spinel CdIn$_{2}$S$_{4}$
functional: GGA-PBEsol
electron effective mass: 0.11 mₑ
experiment: electron mass = 0.18 m_e

Ga4Se3S [P3m1], +1% biaxial strain in the (0001) plane
functional: PBE+D3(BJ)
electron effective mass: 0.12 mₑ